Co₂ZrGe₂ [I4/mmm] (+1.6% biaxial strain parallel to (110)) was studied in r2SCAN, where its calculated band-gap energy equals 0.00 eV.